Relaxed structures from a DFT study of Al(N(CH3)2)2Cl adsorbed on Al/Cu-terminated θ-CuAl2(101)

They can include metastable forms and reference structures, such as a clean host or a free molecule. Learned potentials proposed many of the starting structures, and made any amorphous part.

A slab (Al49C4ClCu24H12N2), relaxed in rev-vdW-DF2 with the first 30 atoms held:
92
Lattice="12.0884 0 0 -3.0221 11.6434 0 0 0 22.5" pbc="T T F"
Al 3.979 2.763 6
Al 10.023 2.763 6
Al 0.957 6.644 6
Al 7.001 6.644 6
Al -2.065 10.525 6
Al 3.979 10.525 6
Cu 0 1.254 6.348
Cu 6.044 1.254 6.348
Cu 3.022 5.135 6.348
Cu 9.066 5.135 6.348
Cu 0 9.016 6.348
Cu 6.044 9.016 6.348
Al 0.957 3.626 6.696
Al 7.001 3.626 6.696
Al 3.979 7.507 6.696
Al 10.023 7.507 6.696
Al 0.957 11.388 6.696
Al 7.001 11.388 6.696
Al 2.065 1.235 7.896
Al 8.11 1.235 7.896
Al -0.957 5.116 7.896
Al 5.088 5.116 7.896
Al 2.065 8.997 7.896
Al 8.11 8.997 7.896
Cu 3.022 3.607 8.244
Cu 9.066 3.607 8.244
Cu 0 7.488 8.244
Cu 6.044 7.488 8.244
Cu 3.022 11.369 8.244
Cu 9.066 11.369 8.244
Al 5.075 2.085 8.581
Al 11.107 2.074 8.571
Al 2.025 5.963 8.59
Al 8.087 5.957 8.578
Al -0.976 9.849 8.586
Al 5.071 9.846 8.592
Al 0.975 3.544 9.693
Al 3.967 7.442 9.744
Al 10 7.49 9.712
Al 0.961 11.33 9.723
Al 7.03 11.336 9.745
Al 7.011 3.559 9.759
Cu 3.02 2.033 10.129
Cu 9.051 2.025 10.145
Cu 6.002 5.915 10.137
Cu 2.987 9.783 10.116
Cu -0.04 5.958 10.189
Cu 9.082 9.813 10.168
Al 7.018 0.478 10.493
Al 10.033 4.326 10.507
Al 3.992 4.356 10.503
Al 6.974 8.261 10.454
Al 1.023 0.411 10.563
Al 0.781 8.353 10.647
Al 11.11 1.936 11.618
Al 5.062 1.998 11.643
Al 2.035 5.884 11.573
Al 8.03 5.871 11.577
Al 4.989 9.748 11.667
Cu 0.059 4.228 11.916
Cu 9.089 0.405 12.035
Cu 3.094 0.453 12.017
Cu 6.065 4.304 12.036
Cu 3.003 8.185 12.016
Cu 9.005 8.174 11.971
Al -1.057 9.832 12.229
Al 1.7 2.502 12.322
Al 7.703 2.496 12.339
Al -1.423 6.37 12.258
Al 4.665 6.4 12.34
Al 7.623 10.191 12.302
Al 1.795 10.406 12.263
N -1.347 6.436 14.244
H 0.709 7.011 14.288
Al 9.703 8.14 14.259
N -1.269 9.734 14.298
H 9.063 10.964 14.317
H 8.883 5.39 14.463
H 1.531 0.188 14.602
H 10.344 4.364 14.58
H 0.696 8.969 14.652
H 0.397 5.328 14.753
C 9.916 5.347 14.841
C 0.012 6.359 14.832
C -2.04 10.896 14.81
C -0.013 9.685 15.084
H 0.472 10.675 15.082
H 9.882 5.454 15.937
H -0.005 6.648 15.897
H -2.214 10.8 15.894
Cl 8.498 8.117 16.04
H -0.222 9.404 16.131

A slab (Al49C4ClCu24H12N2), relaxed in rev-vdW-DF2 with the first 30 atoms held:
92
Lattice="12.0884 0 0 -3.0221 11.6434 0 0 0 22.5" pbc="T T F"
Al 3.979 2.763 6
Al 10.023 2.763 6
Al 0.957 6.644 6
Al 7.001 6.644 6
Al -2.065 10.525 6
Al 3.979 10.525 6
Cu 0 1.254 6.348
Cu 6.044 1.254 6.348
Cu 3.022 5.135 6.348
Cu 9.066 5.135 6.348
Cu 0 9.016 6.348
Cu 6.044 9.016 6.348
Al 0.957 3.626 6.696
Al 7.001 3.626 6.696
Al 3.979 7.507 6.696
Al 10.023 7.507 6.696
Al 0.957 11.388 6.696
Al 7.001 11.388 6.696
Al 2.065 1.235 7.896
Al 8.11 1.235 7.896
Al -0.957 5.116 7.896
Al 5.088 5.116 7.896
Al 2.065 8.997 7.896
Al 8.11 8.997 7.896
Cu 3.022 3.607 8.244
Cu 9.066 3.607 8.244
Cu 0 7.488 8.244
Cu 6.044 7.488 8.244
Cu 3.022 11.369 8.244
Cu 9.066 11.369 8.244
Al 5.089 2.096 8.591
Al 11.105 2.077 8.586
Al 8.105 5.946 8.592
Al 2.033 5.964 8.574
Al -0.969 9.844 8.606
Al 5.06 9.851 8.589
Al 0.971 3.576 9.714
Al 3.98 7.451 9.738
Al 9.997 7.454 9.734
Al 0.969 11.361 9.731
Al 7.032 3.555 9.78
Al 7.013 11.326 9.76
Cu 3.01 2.049 10.125
Cu 9.06 2.04 10.145
Cu 6.066 5.914 10.128
Cu 9.049 9.82 10.136
Cu -0.03 5.977 10.21
Cu 2.999 9.827 10.199
Al 0.973 8.327 10.447
Al 0.931 0.541 10.483
Al 7.01 0.509 10.519
Al 4.059 4.328 10.51
Al 10.026 4.413 10.543
Al 7.06 8.236 10.502
Al 2.09 5.843 11.541
Al 5.075 9.727 11.595
Al -1.022 9.836 11.636
Al 5.034 1.977 11.701
Al 11.073 2.011 11.672
Al 8.151 5.922 11.704
Cu 9.096 0.412 12.036
Cu 3.018 0.45 11.981
Cu 0.06 4.298 11.954
Cu 6.107 4.32 12.049
Cu 3.024 8.126 12.003
Cu 9.123 8.204 12.026
Al 1.674 2.518 12.333
Al 4.813 6.482 12.303
Al 7.732 2.514 12.355
Al -0.793 7.1 12.378
Al 7.719 10.263 12.361
Al 1.693 10.383 12.384
Al 1.829 8.079 14.124
N 0.015 7.252 14.227
H 0.883 5.288 14.312
H 3.997 9.876 14.288
N 1.861 10.073 14.343
H -1.18 8.982 14.633
H -0.853 5.36 14.737
H 3.405 11.523 14.656
C 0.115 5.886 14.826
C 3.225 10.448 14.825
H -0.126 10.727 14.769
C -0.928 8.019 15.093
H 4.167 0.232 15.217
H -1.869 7.459 15.216
C 0.885 10.804 15.187
H 0.39 5.953 15.889
Cl 2.811 7.346 15.912
H 3.323 10.225 15.898
H -0.485 8.185 16.089
H 0.895 10.411 16.217

A slab (Al49C4ClCu24H12N2), relaxed in rev-vdW-DF2 with the first 30 atoms held:
92
Lattice="12.0884 0 0 -3.0221 11.6434 0 0 0 22.5" pbc="T T F"
Al 3.979 2.763 6
Al 10.023 2.763 6
Al 0.957 6.644 6
Al 7.001 6.644 6
Al -2.065 10.525 6
Al 3.979 10.525 6
Cu 0 1.254 6.348
Cu 6.044 1.254 6.348
Cu 3.022 5.135 6.348
Cu 9.066 5.135 6.348
Cu 0 9.016 6.348
Cu 6.044 9.016 6.348
Al 0.957 3.626 6.696
Al 7.001 3.626 6.696
Al 3.979 7.507 6.696
Al 10.023 7.507 6.696
Al 0.957 11.388 6.696
Al 7.001 11.388 6.696
Al 2.065 1.235 7.896
Al 8.11 1.235 7.896
Al -0.957 5.116 7.896
Al 5.088 5.116 7.896
Al 2.065 8.997 7.896
Al 8.11 8.997 7.896
Cu 3.022 3.607 8.244
Cu 9.066 3.607 8.244
Cu 0 7.488 8.244
Cu 6.044 7.488 8.244
Cu 3.022 11.369 8.244
Cu 9.066 11.369 8.244
Al 5.075 2.082 8.587
Al 11.112 2.083 8.583
Al 2.013 5.934 8.564
Al 8.085 5.959 8.591
Al -0.967 9.839 8.606
Al 5.072 9.863 8.573
Al 3.982 7.438 9.628
Al 0.974 3.546 9.761
Al 7.02 3.556 9.755
Al 10.021 7.445 9.754
Al 7.021 11.329 9.754
Al 0.962 11.362 9.754
Cu 9.062 2.034 10.148
Cu 2.967 9.857 10.133
Cu 3.016 2.032 10.155
Cu -0.033 5.919 10.155
Cu 6.026 5.93 10.183
Cu 9.061 9.805 10.152
Al 0.999 0.475 10.511
Al 6.997 0.514 10.509
Al 3.998 4.342 10.548
Al 10.026 4.36 10.514
Al 7.04 8.246 10.497
Al 0.897 8.293 10.462
Al 5.035 9.728 11.544
Al 11.098 1.971 11.646
Al 2.01 5.857 11.574
Al 5.036 1.976 11.7
Al 8.075 5.871 11.67
Al -1.014 9.764 11.711
Cu 3.028 8.133 11.752
Cu 9.076 0.405 12.026
Cu 0.025 4.283 12.025
Cu 6.075 4.299 12.014
Cu 9.087 8.184 12.047
Cu 3.095 0.388 12.054
Al 7.709 2.508 12.339
Al -1.355 6.399 12.337
Al 7.702 10.272 12.332
Al 1.669 2.476 12.354
Al 4.697 6.466 12.376
Al 1.661 10.17 12.47
Al 2.743 7.816 14.049
H 4.169 10.499 14.155
H 5.677 8.625 14.275
N 4.475 6.863 14.374
N 2.198 9.703 14.411
H 6.003 0.013 14.802
H 3.616 4.961 14.809
H 6.548 7.168 14.817
C 3.304 10.601 14.831
C 5.587 7.707 14.879
H 0.2 9.282 15.026
H 5.372 5.085 15.127
Cl 1.271 6.643 15.118
C 4.409 5.621 15.187
C 1.049 9.907 15.331
H 0.735 10.964 15.306
H 5.416 7.989 15.933
H 3.629 10.368 15.86
H 4.193 5.855 16.242
H 1.324 9.639 16.365

A slab (Al49C4ClCu24H12N2), relaxed in rev-vdW-DF2 with the first 30 atoms held:
92
Lattice="12.0884 0 0 -3.0221 11.6434 0 0 0 22.5" pbc="T T F"
Al 3.979 2.763 6
Al 10.023 2.763 6
Al 0.957 6.644 6
Al 7.001 6.644 6
Al -2.065 10.525 6
Al 3.979 10.525 6
Cu 0 1.254 6.348
Cu 6.044 1.254 6.348
Cu 3.022 5.135 6.348
Cu 9.066 5.135 6.348
Cu 0 9.016 6.348
Cu 6.044 9.016 6.348
Al 0.957 3.626 6.696
Al 7.001 3.626 6.696
Al 3.979 7.507 6.696
Al 10.023 7.507 6.696
Al 0.957 11.388 6.696
Al 7.001 11.388 6.696
Al 2.065 1.235 7.896
Al 8.11 1.235 7.896
Al -0.957 5.116 7.896
Al 5.088 5.116 7.896
Al 2.065 8.997 7.896
Al 8.11 8.997 7.896
Cu 3.022 3.607 8.244
Cu 9.066 3.607 8.244
Cu 0 7.488 8.244
Cu 6.044 7.488 8.244
Cu 3.022 11.369 8.244
Cu 9.066 11.369 8.244
Al 5.06 2.076 8.578
Al 11.093 2.074 8.575
Al 2.031 5.961 8.588
Al 8.089 5.956 8.6
Al 5.074 9.846 8.583
Al -0.969 9.854 8.573
Al 0.965 3.537 9.688
Al 6.997 3.56 9.743
Al 4 7.44 9.737
Al 10.006 7.494 9.717
Al 0.968 11.33 9.745
Al 7.005 11.344 9.735
Cu 2.999 2.021 10.142
Cu 3.012 9.796 10.129
Cu 9.042 9.816 10.121
Cu 9.038 2.05 10.152
Cu -0.068 5.92 10.161
Cu 6.076 5.921 10.204
Al 0.963 0.48 10.495
Al 7.016 0.472 10.495
Al 3.983 4.327 10.47
Al 7.055 8.213 10.525
Al 0.957 8.262 10.495
Al 9.83 4.421 10.655
Al 11.075 1.949 11.618
Al 1.997 5.844 11.573
Al 5.054 9.739 11.617
Al -0.995 9.773 11.627
Al 5.024 1.942 11.651
Cu 0.013 4.212 11.895
Cu 3.034 0.406 12.035
Cu 9.075 0.407 12.034
Cu 6 4.241 12.011
Cu 3.037 8.177 12.002
Cu 9.116 8.277 12.014
Al -1.319 6.456 12.234
Al 1.651 2.476 12.339
Al 7.672 2.487 12.322
Al 7.856 5.985 12.251
Al 4.571 6.308 12.263
Al 1.701 10.303 12.311
Al 7.731 10.301 12.321
H 6.526 8.074 14.106
N -1.112 6.535 14.206
H -0.097 8.42 14.154
N 7.759 6.334 14.297
H 0.973 7.001 14.329
Al 9.284 7.555 14.295
H 10.464 4.486 14.516
H 5.664 6.591 14.62
C 0.001 7.43 14.627
C 6.603 7.164 14.723
H 8.505 4.4 14.811
H 0.076 4.88 14.821
C -0.957 5.251 14.931
H 6.78 4.643 15.135
C 7.768 5.132 15.163
H -0.017 7.568 15.719
H 6.711 7.467 15.778
H -1.17 5.384 16.005
Cl 9.313 8.655 16.14
H 7.997 5.405 16.208

A slab (Al49C4ClCu24H12N2), relaxed in rev-vdW-DF2 with the first 30 atoms held:
92
Lattice="12.0884 0 0 -3.0221 11.6434 0 0 0 22.5" pbc="T T F"
Al 3.979 2.763 6
Al 10.023 2.763 6
Al 0.957 6.644 6
Al 7.001 6.644 6
Al -2.065 10.525 6
Al 3.979 10.525 6
Cu 0 1.254 6.348
Cu 6.044 1.254 6.348
Cu 3.022 5.135 6.348
Cu 9.066 5.135 6.348
Cu 0 9.016 6.348
Cu 6.044 9.016 6.348
Al 0.957 3.626 6.696
Al 7.001 3.626 6.696
Al 3.979 7.507 6.696
Al 10.023 7.507 6.696
Al 0.957 11.388 6.696
Al 7.001 11.388 6.696
Al 2.065 1.235 7.896
Al 8.11 1.235 7.896
Al -0.957 5.116 7.896
Al 5.088 5.116 7.896
Al 2.065 8.997 7.896
Al 8.11 8.997 7.896
Cu 3.022 3.607 8.244
Cu 9.066 3.607 8.244
Cu 0 7.488 8.244
Cu 6.044 7.488 8.244
Cu 3.022 11.369 8.244
Cu 9.066 11.369 8.244
Al 5.076 2.087 8.584
Al 11.11 2.078 8.578
Al 8.068 5.937 8.57
Al 2.023 5.959 8.591
Al 5.07 9.838 8.602
Al -0.966 9.862 8.582
Al 10.034 7.44 9.641
Al 0.969 3.556 9.744
Al 0.98 11.33 9.75
Al 7.022 3.543 9.773
Al 3.972 7.439 9.753
Al 7.011 11.353 9.757
Cu 3.016 2.033 10.14
Cu 6.006 5.915 10.145
Cu 3.005 9.796 10.147
Cu 9.017 9.845 10.123
Cu 9.053 2.018 10.155
Cu -0.044 5.937 10.208
Al 0.96 0.5 10.511
Al 7.035 0.468 10.507
Al 10.034 4.312 10.52
Al 3.988 4.35 10.504
Al 0.956 8.261 10.507
Al 6.982 8.274 10.474
Al 8.046 5.872 11.547
Al 5.053 1.973 11.647
Al 2.009 5.851 11.648
Al -1.02 9.766 11.606
Al 11.075 1.95 11.691
Al 5.011 9.746 11.675
Cu 9.14 8.151 11.794
Cu 3.043 0.417 12.021
Cu 0.014 4.262 11.997
Cu 6.077 4.288 12.037
Cu 3.024 8.169 12.035
Cu 9.129 0.367 12.054
Al 1.663 2.504 12.332
Al 4.64 6.351 12.331
Al 1.646 10.259 12.344
Al 7.706 2.458 12.353
Al -1.485 6.294 12.397
Al 7.626 10.102 12.488
Al 9.826 8.596 14.043
H 6.976 7.632 14.156
N -1.6 6.722 14.373
N 8.05 9.46 14.4
H 0.462 7.247 14.536
H 8.542 5.866 14.57
C 7.008 8.496 14.84
H 6.01 8.967 14.84
H 9.876 4.785 15.047
H 0.071 5.57 15.017
C -0.279 6.616 15.047
H 8.777 11.373 15.005
C 9.524 5.831 15.066
Cl -0.92 9.788 15.26
C 8.04 10.625 15.326
H 7.04 11.091 15.326
H 7.216 8.136 15.863
H 9.405 6.136 16.121
H -0.347 6.946 16.096
H 8.292 10.31 16.351
